DFT results

1. Li1 Ni2 Si1 (110) (Fm-3m, cubic), 7.7 Å thin film: HISS (remark: doubtful: it includes the strain energy of another functional's geometry) specific surface energy 1.3 J/m^2
2. Hf1 Mg1 Pt2 Sb2 (110) (I-42d, tetragonal), 6.7 Å thin film: PET-MAD-S 1.6 (machine-learned potential) specific surface energy 1.3 J/m^2
3. Ga3 Hf4 V1 (101) (I4/mcm, tetragonal), 11.6 Å thin film: HSE (remark: doubtful: it includes the strain energy of another functional's geometry) specific surface energy 2.0 J/m^2
4. C2 Ti1 V1 (11-20) (P6_3/mmc, hexagonal), 6.0 Å thin film: r²SCAN (remark: doubtful: the cells may be in different spin or electronic states, so their differences needn't come from the stated change) specific surface energy 3.3 J/m^2
5. Ag1 Al1 Zr1 (11-20) (P6_3/mmc, hexagonal), 4.5 Å thin film: r²SCAN+rVV10 (remark: doubtful: it includes the strain energy of another functional's geometry) specific surface energy 1.6 J/m^2
6. Ge2 La2 Sc1 (100) (P4/mbm, tetragonal), 11.2 Å thin film: r²SCAN specific surface energy 1.3 J/m^2
7. Ge2 Hf1 Ta2 (100) (P4/mbm, tetragonal), 6.9 Å thin film: HSE (remark: doubtful: it includes the strain energy of another functional's geometry) specific surface energy 2.5 J/m^2
8. ZrPt8 (I4/mmm), (110) surface, 11.9 Å film: HSE (remark: doubtful: it includes the strain energy of another functional's geometry) specific surface energy 1.8 J/m^2
9. La2Al2Se (R-3m), (11-20) surface, 8.7 Å film: HSE (remark: doubtful: it includes the strain energy of another functional's geometry) specific surface energy 1.2 J/m^2
10. Ge1 Y1 Zr1 (100) (I4/mmm, tetragonal), 8.2 Å thin film: HSE (remark: doubtful: it includes the strain energy of another functional's geometry) specific surface energy 1.5 J/m^2
11. C2 Hf2 N1 Zr1 (10-10) (P-3m1, trigonal), 8.4 Å thin film: r²SCAN specific surface energy 4.0 J/m^2
12. Cd3 Mg1 S1 Te3 (11-20) (R3m, rhombohedral), 6.7 Å thin film: PET-OMat-S (machine-learned potential) specific surface energy 0.2 J/m^2